Computed values

formula  space group  case  functional  remark  axial ¹⁸¹Ta hyperfine coupling b (A∥ = a + 2b) [MHz]
monoclinic hafnium dioxide  P2$_1$/c, No. 14  complex formed by Ta substituting for Hf and Zr substituting for Hf, charge -1, spin 1, about C1 symmetry, nucleus: Ta with 7 O at 2.10 to 2.26 Å, part of the defect and with the most spin  r2SCAN on HSE06 geometries  transition-metal guests' couplings missed their lab check; the orbital term is left out, and may be large; the isotropic part lacks core polarization; in a test radical the isotropic part was over 25% off the all-electron value  -15.9
zinc-blende gallium(III) arsenide  -  interstitial Ta atom, charge +2, spin 3/2, about Td symmetry, nucleus: Ta with 4 Ga at 2.67 to 2.68 Å and 6 As at 2.84 Å, part of the defect and with the most spin  PBEsol on HSE06 geometries  transition-metal guests' couplings missed their lab check; the orbital term is left out, and may be large; the isotropic part lacks core polarization  0.00
monoclinic zirconium oxide  -  complex formed by Hf substituting for Zr and Ta substituting for Zr, charge 0, spin 1/2, about C1 symmetry, nucleus: Ta with 7 O at 2.01 to 2.24 Å, part of the defect and with the most spin  DD-PBE0 on HSE06 geometries  transition-metal guests' couplings missed their lab check; the orbital term is left out, and may be large; the isotropic part lacks core polarization  78.0